r²SCAN on HSE06 geometries gives a B-on-Ge substitution adjacent to interstitial F (B_Ge–F_i) in zinc-blende SiGe (an ordered alloy, charge -1, spin 1/2, about Cs symmetry, nucleus: F with 1 Si at 1.65 Å, part of the defect, 2.24 Å from the atom with the most spin) (remark: this charge is never the stable one; probably depends on the cell's size) an atomic spin population (Voronoi partitioning) of 0.036 electrons. r²SCAN on HSE06 geometries gives Mg on Si's site next to vanadium (V, which isn't a vacancy) on Si's site in 4H-SiC [P63mc] (4H polytype, charge -2, spin 1/2, on the quasi-cubic site of Si and the quasi-cubic site of Si, about C1 symmetry, nucleus: Si with 4 C at 1.86 to 1.89 Å, 3.07 Å from the atom with the most spin, mean of 2 alike) an atomic spin population (Voronoi partitioning) of 0.011 electrons. r²SCAN on HSE06 geometries gives Zr on Hf's site next to interstitial N in monoclinic HfO2 [P21/c] (charge +2, spin 1/2, about C1 symmetry, nucleus: Hf with 7 O at 2.02 to 2.24 Å and 1 N at 2.59 Å, 2.59 Å from the atom with the most spin) an atomic spin population (Voronoi partitioning) of 0.001 electrons. HSE06 gives a N-on-O substitution adjacent to a Zr-on-La substitution (NO–ZrLa) in hexagonal lanthanum sesquioxide (charge +3, spin 1/2, on the O site with 4 La at a mean 2.39 Å, about C1 symmetry, nucleus: La with 6 O at 2.33 to 2.74 Å and 1 N at 2.57 Å, 2.57 Å from the atom with the most spin) an atomic spin population (Voronoi partitioning) of -0.003 electrons and a d-projected spin magnetization within the atom's PAW sphere of -0.003 electrons.